Computed values

crystal; system; method; remark; result
a-SiO2 (1.4 free OH nm⁻²); etch step (*O)3Si(OH) + HF(g) → (*O)2SiF(OH) + *OH (HF breaking the Si-O back bond, with a neighbouring group of the surface as the proton's relay), Si site, reactant r(Si-O) = 1.62, 1.63, 1.65, 1.66 Å, rupture of the 1.63 Å bond, A_cell = 1.45 nm²; HSE06-D3(BJ)//r2SCAN+rVV10; "not checked against measurements; one patch of a glass that a learned potential made; one site of one small amorphous model; other bonds change too; the surface is metastable, as it has a lower form"; E(product) − E(separated reactants) -1.35 eV
amorphous Ta2O5 with 4.7 OH per nm²; "MoO2Cl2 adsorbed on a full inhibitor layer of acetic acid (bound by AcOH + OH* → C2H3O2* + H2O; 3.9 per nm²), less one molecule per cell,, 1.27 nm² cell"; transition-state theory on ωB97M-V//r2SCAN+rVV10; "not checked against measurements; one patch of a glass that a learned potential made; the slab has a lower form; with estimated vibrations"; "Arrhenius E_a for molecular desorption at 400 °C 1.79 eV; decadic logarithm of the molecular desorption rate constant in s⁻¹ at 250 °C 1.6; decadic logarithm of the molecular desorption rate constant in s⁻¹ at 400 °C 5.4; decadic logarithm of the molecular desorption rate constant in s⁻¹ at 550 °C 7.9"